At the DFT-PBEsol level, Tl3H2F [Immm, orthorhombic] (under an applied pressure of 1.5 GPa) shows a lowest zone-center optical phonon frequency (negative if imaginary) of -506.4 1/cm.

At the DFT-HSE06 level, tin sesquiselenide [R-3m, rhombohedral] shows an electronic density of states near the Fermi level (within about 0.2 eV) of 0.327 states/eV per atom.

According to DFT-HSE06, La2CuZnSi2 (lanthanum copper zinc silicide) [P-6m2, hexagonal] (remark: doubtful: it includes the strain energy of another functional's geometry) has a formation energy per atom of -0.69 eV per atom.

According to DFT-HSE06, TiMo3Si2C6 [P3m1, trigonal] ([0001] axis strained uniaxially by +0.75%) has an electronic density of states near the Fermi level (within about 0.4 eV) of 0.304 states/eV per atom, an E_strain of 0.708 meV/atom and a tension-positive uniaxial stress of 2.430 GPa.

At the DFT-HSE06 level, Be3ZnS3Se [R3m, rhombohedral] shows a calculated band gap of 2.49 eV.

At the DFT-HSE06 level, YScCu2Si2 (yttrium scandium copper silicide) [Imm2, orthorhombic] shows a formation energy per atom of -0.69 eV per atom.

At the DFT-r2SCAN level, selenium trioxide [Pnna, orthorhombic] shows a maximum zone-centre phonon frequency ω_max of the modelled cell of 765.7 1/cm.

According to HSEsol, Cr2Mn3Al intermetallic [P4/mmm, tetragonal] has an elastic stiffness coefficient c33 of 505.9 GPa, an elastic stiffness coefficient c44 of 167.2 GPa, a Hill-averaged Poisson ratio of 0.229, a longitudinal sound speed in the polycrystalline material of 8.315 km s⁻¹, a polycrystalline shear wave velocity of 4.928 km s⁻¹ and a Debye temperature (elastic) of 735.1 K.

At the r2SCAN+D3(BJ) level, tantalum(IV) sulfide [R-3m, rhombohedral] ([1-100] axis strained uniaxially by -0.8%) shows a mean transverse strain ε_trans of 0.148 %.

At the DFT-HSE06 level, CaMnF6 [R-3] (-3% uniaxial strain along [0001]) shows a length of lattice vector a of 5.641 Å, a unit-cell parameter c of 13.64 Å, a density ρ of 2.771 g/cc, a mean nearest-neighbour distance of 1.856 Å, a d_min(Ca–first shell) of 2.260 Å and a d_max from Ca to its first coordination shell of 2.260 Å. In the lab, unstrained CaMnF6 (LiSbF6 type, R-3) shows a = 5.21, c = 14.13 Å and a density of 3.07 g/cm³ (powder, X-ray density).

At the r2SCAN+rVV10 level, MnCoNiMg [F-43m] shows a net magnetization of 1.16 μ_B/atom.

At the MACE-MPA-0 (machine-learned potential) level, Ag2Ru5 intermetallic [I4/mmm, tetragonal] (at the lattice parameters of Ag2Cu5) shows a lowest zone-center optical phonon frequency (negative if imaginary) of 95.63 1/cm.

According to DFT (LDA), SrAg2Se2 (strontium silver selenide) [P-3m1, trigonal] (remark: doubtful: it includes the strain energy of another functional's geometry) has a formation energy per atom of -0.82 eV per atom.

At the MACE-MPA-0+D3(BJ) (machine-learned potential) level, NaTlO (sodium thallium oxide) [R-3m, rhombohedral] shows a V/N of 18.7 Å^3/atom.

According to r2SCAN+D3(BJ), SrGaTaS5 (strontium gallium tantalum sulfide) [C2/c, monoclinic] has an electron band mass of 0.22 m_e.

According to HSEsol, W2GeP [P4mm, tetragonal] has a B_0 of 258 GPa.

At the DD-RSH-CAM level, rock salt calcia (uniaxially strained by +3% along [110], zero transverse strain) shows a calculated lowest direct band-gap energy E_dir of 7.196 eV. In the lab, unstrained CaO (NaCl structure, Fm-3m) shows a smallest direct gap of 6.88 eV (2 K, at X).

At the DFT-HSE06 level, Nb3Ru4Cu intermetallic [I4/mmm, tetragonal] (-1.2% equibiaxial strain in (001)) shows a calculated band gap of 0.00 eV.

At the DFT-r2SCAN level, Nb4VCrC2N4 [Cm] shows a formation energy per atom of -0.79 eV per atom.

At the HISS level, NiNbP2 (nickel niobium phosphide) [P6_3/mmc, hexagonal] (at the lattice parameters of NiMoP2) shows a calculated band gap of 0.00 eV.

At the HISS+SOC level, AuInSn intermetallic [Pmn2_1, orthorhombic] shows an electronic density of states near the Fermi level (within about 0.4 eV) of 0.280 states/eV per atom.

According to r2SCAN+SOC, ordered Mo0.75W0.25O3 [Cm, monoclinic] (+1.2% equibiaxial strain in (001)) has a V/N of 14.2 Å^3/atom.

At the DFT-r2SCAN level, ferroelectric lithium tantalate [R3c, rhombohedral] ([0001] axis strained uniaxially by -3%) shows a lowest zone-center optical phonon frequency (negative if imaginary) of 142.7 1/cm, a mean phonon thermal conductivity κ_ph at a temperature of 300 K of 7.283 W/m·K, a phonon thermal conductivity perpendicular to the c-axis at 300 K of 6.481 W/m·K, a lattice thermal conductivity in the c direction at 300 K of 8.888 W/m·K and a directionally averaged lattice thermal conductivity at 300 K without isotope scattering of 7.302 W/m·K. As measured, unstrained LiTaO3 (R3c) has a thermal conductivity of 4.2 W/(m K) (single crystal) and a thermal conductivity of 4.4 W/(m K) (298 K). As measured, unstrained LiTaO3 (trigonal, R3c) has a thermal conductivity of 4.4 W/(m K).

According to DFT-r2SCAN, Sr5CaAg4Zn2 [C2/m] (at 8 GPa) (remark: without LO-TO splitting) has a highest Γ-point phonon frequency of 201 1/cm.

At the DFT-r2SCAN level, Zr3TaNi2 intermetallic [Fmm2, orthorhombic] shows a λ_e-ph of 0.558 and an electron MFP at 300 K of 2.439 nm.

According to DFT-PBEsol, ScNb2Mn3 intermetallic [P4/mmm, tetragonal] has an electronic density of states near the Fermi level (within about 0.2 eV) of 0.911 states/eV per atom, a spin polarization near E_F of -47.41 %, a Voigt–Reuss–Hill shear modulus of 69.21 GPa, an isotropic Young's modulus in the Voigt–Reuss–Hill (VRH) scheme of 183.5 GPa, an elastic stiffness coefficient c11 of 337.1 GPa and an elastic stiffness coefficient c12 of 112.5 GPa.

At the r2SCAN+D3(BJ)-ATM level, Ti4Zn intermetallic [I4/mmm, tetragonal] (-2.4% equibiaxial strain in (100)) shows a V/N of 15.9 Å^3/atom.

According to DFT-HSE06, TiAuGa intermetallic [F-43m, cubic] has a Hill-averaged Poisson ratio of 0.323, a longitudinal sound speed in the polycrystalline material of 4.665 km s⁻¹, a polycrystalline shear wave velocity of 2.387 km s⁻¹ and a Debye temperature (elastic) of 301.7 K.

At the MACE-MPA-0 (machine-learned potential) level, YScGa2N4 (yttrium scandium gallium nitride) [C2/m, monoclinic] (remark: doubtful: the cell is unstable against strain in DFT) shows a B_0 of 128 GPa.

At the DFT-HSE06 level, SrPtAl intermetallic [P-62m, hexagonal] shows a B_0 of 74 GPa.

According to MACE-MPA-0 (machine-learned potential), Ca4YScTe6 (calcium yttrium scandium telluride) [C2/m, monoclinic] has a B_0 of 40 GPa.

At the rSCAN level, CaMgSeS [Amm2, orthorhombic] ([010] axis strained uniaxially by -1.2%) shows a V/N of 23.7 Å^3/atom.